Computed values

| crystal | symmetry | case | experiment | method | remark | conduction-band effective mass [m0] |
|---|---|---|---|---|---|---|
| 15R-zinc sulfide | - | - | ZnS (phase not stated): electron mass = 0.27 m_e (300 K, zincblende and wurtzite not distinguished) | PBE | - | 0.17 |
| SnSiC2 | P63mc | - | - | PBEsol | - | 0.31 |
| Pb2ZrHfO6 | P4/mmm | - | - | PBE | doubtful | 0.28 |
| WTe2 | - | sheet, -3% uniaxial strain along a shortest lattice vector | - | PBEsol | - | 0.43 |
| IF3 | Cmc21 | - | - | WC | - | 3.06 |
| Al4Se3S | P3m1 | - | - | LDA | - | 0.57 |
| InAl2As2Sb | Imm2 | -3% [001] uniaxial strain, lateral dimensions fixed | - | PBEsol | - | 0.07 |
| GeSiN2O | P21 | +1.5% biaxial strain in the (100) plane | - | PBEsol | - | 0.41 |
| Sc2Al3BN6 | P3m1 | - | - | WC | - | 0.69 |
| HfZrTi2O8 | Pm | +3% [010] uniaxial strain, lateral dimensions fixed | - | WC | - | 1.35 |
| BaCaZr2O6 | P4/mmm | - | - | PBE | - | 0.52 |
| titanium orthosilicate | Cmmm | - | - | PBE | - | 0.84 |
| CdZnTe2 | Cm | biaxially strained by -3% in the (001) plane | - | PBEsol | - | 0.08 |
| SrTiO3 | Pm-3m | on the lattice of SrZrO3 | SrTiO3 (phase not stated): electron mass = 4.9 m_e (5.3e+20 carriers per cm³, 4.2 K, density-of-states, all ellipsoids, n-type hydrogen-reduced, magnetic susceptibility) | PBE | doubtful | 0.69 |
| Sr2HfSnO6 | I4/m | - | - | PBEsol | - | 0.37 |
| w-BN | P63mc | +1.6% biaxial strain in the (11-20) plane | - | GLLB-SC | - | 0.43 |